Calculated properties

1. hydrogen loss from adsorbed CH2N (CH2N* → HCN* + H*) on the Si/Ti-terminated C54-TiSi2(131) slab with bulk axes a < b < c: optB88-vdW//rev-vdW-DF2 (remark: not checked against measurements; the surface itself rearranges) reaction energy for separately adsorbed reactants and products 0.68 eV
2. α-quartz silicon(IV) oxide, interstitial O neighboring a substitutional S impurity at the O site, charge -2, atom: O with 2 Si at 1.59 to 1.74 Å, part of the defect: r²SCAN ΔSCF (remark: such values missed their lab check) ΔEB(O 1s) relative to the perfect crystal -3.31 eV, initial-state O 1s binding-energy shift with respect to the pristine crystal -3.07 eV, final-state term of the O 1s CLS (referenced to the defect-free bulk) -0.24 eV
3. TiAlN2 in I41/amd, H migration by the interstitial mechanism: RPBE on rescaled r²SCAN geometries (remark: not checked against measurements) classical energy barrier to three-dimensional migration (no ZPE) 0.41 eV, 3D diffusion barrier with r2SCAN zero-point correction 0.31 eV
4. amorphous oxide of Ga and Zn in the atomic ratio 5:1, Ga atom (with a share of the trapped electrons; neighbours O at 1.86, 1.90 and 1.97 Å; nearest metal Zn at 2.46 Å; 3.35 Å from the defect) at interstitial H (charge -1; as a hydroxyl; nearest metals Ga at 2.3 Å, Zn at 2.8 Å, Ga at 3.0 Å, Ga at 3.1 Å and Ga at 3.1 Å): HSE06 ΔSCF on r²SCAN geometries (remark: not checked against measurements; a learned potential made the glass; metals trap two of the electrons, and in HSE06 such forms are almost never as stable as charge +1; without the cell's charged background, about 0.2 eV higher per unit of positive charge) Ga 2p binding energy relative to the average for gallium in the defect-free film -0.91 eV
5. gaseous Si2H6, name: disilane: B2GP-PLYP-D3(BJ)//ωB97X-D3(BJ) (remark: not checked against measurements; the ion is at best metastable) adiabatic electron affinity -0.66 eV, anion vertical electron detachment energy (VEDE) 0.57 eV
6. hcp Ru(0001) / hcp Ru(0001) interface with 12.3 N atoms per nm² inserted, bottom-up layer sequence, 0° between close-packed rows: r2SCAN meta-GGA (remark: this method missed its lab check; an idealized interface) minimum work of separation 2.47 J m⁻²
7. a 2-atom Fe cluster on bare monoclinic HfO2(-111), lowest form found, unreacted with the surface: r²SCAN+rVV10 (remark: this method missed its lab check; rests on an intact structure that is metastable against reacting with the surface) energy gain per atom on clustering of isolated adatoms (positive if clustering is favourable) 0.52 eV, detachment energy of one atom to an isolated adatom 1.04 eV
8. Si–Si scission by 2 HF(aq) in Si(SiH3)F2-SiH3 (Si cluster model), 3 additional explicit water molecules, 1 M preassociated etchant, associative pathway: ωB97M-V/SMD//B3LYP-D4 (remark: this method missed its lab check) ΔE‡_elec(gas) contribution to ΔG‡ (25 °C) 64.0 kJ mol⁻¹, continuum solvation contribution to ΔG‡ at 25 °C -27.5 kJ mol⁻¹, ΔZPE‡ at 25 °C -0.1 kJ mol⁻¹, ΔH_therm contribution to ΔG‡(25 °C) 0.0 kJ mol⁻¹, ΔG‡ − ΔH‡ at 25 °C (entropic term, −TΔS‡) 53.2 kJ mol⁻¹